## Rb2AgCoCl6 (space group Fm-3m), neutral Ag-on-Rb antisite, 40-atom cell
hybrid DFT (HSE06) results
calculated largest energy gap near the Fermi level: 2.092 eV
calculated energy gap between occupied and unoccupied states: 2.092 eV

## GaPd₁₄Mn (space group P4/mmm)
DFT (r2SCAN) results
DOS within ~0.4 eV of EF: 1.046 states/eV per atom
spin polarization near the Fermi level: -11.78 %
largest single-site spin moment (m_max): 4.273 μ_B

## Zn₅CuHf₆ (space group C2/m), neutral hafnium vacancy (next to 1 Cu and 7 Zn), 24-atom cell
DFT (r2SCAN) results
DOS within ~0.4 eV of EF: 0.781 states/eV per atom

## Co₃Cr, thin film exposing the (0001) face, about 8 Å thick, with Ir for the outermost Co
DFT (LDA) results
magnetization M: 0.00 μB/atom

## GaFe₄Ge₃ (space group R3), neutral iron vacancy (next to 6 Fe, 2 Ga and 5 Ge), 32-atom cell
DFT-PBEsol results
average outward displacement of the defect's nearest neighbors: -0.033 Å
maximum displacement of a host atom from its unrelaxed position: 0.146 Å

## SnSr₂, thin film exposing the (001) face, about 10 Å thick, with Ba for the outermost Sr
DFT-PBEsol results
IP: 2.36 eV

## Al₅Ag (space group P4/mmm)
AM05 results
DOS within ~0.4 eV of EF: 0.370 states/eV per atom

## ZnSeF(1 0 0) surface (space group C2), 13.6 Å film
SevenNet-l3i5 (machine-learned potential) results
γ_surf: 0.24 J m-2

## AlWTi₂ (space group P4/mmm), neutral aluminum antisite on the tungsten site, 32-atom cell
r2SCAN+SOC results
DOS within ~0.4 eV of EF: 0.597 states/eV per atom

## Y5PtSe4 (space group I4/mmm), (100) surface, 6.0 Å film
r2SCAN+D3(BJ) results
vacuum work function: 2.99 eV

## La₄B₂O₂N₃ (space group Cm)
TPSS results
DOS within ~0.4 eV of EF: 0.284 states/eV per atom

## Ga₂Nb₂Hf(1 0 0) surface (space group P4/mbm), 10.5 Å film
PET-OMAD-S (machine-learned potential) results
γ_surf: 2.41 J m-2

## Ni₅Pd(112̄0) surface (space group P6̄m2), 3.8 Å film
N12 results
DOS within ~0.2 eV of EF: 1.417 states/eV per atom
spin polarization near the Fermi level: -72.06 %
largest single-site spin moment (m_max): 0.771 μ_B

## SnLiAs (space group R3̄m), neutral tin vacancy, 24-atom cell, from the pure elements
PBEsol+D3 results
remark: doubtful: it includes the strain energy of another functional's geometry
E_f: 1.92 eV

## InSbTe₂ (space group P4/mmm), lead replacing antimony, 1 in 8
r2SCAN+SOC results
remark: doubtful: it includes the strain energy of another functional's geometry
substitution energy: -0.55 eV

## AlZn₃Ca₂(101̄0) surface (space group P6₃/mmc), 14.5 Å film
TM results
vacuum work function: 2.88 eV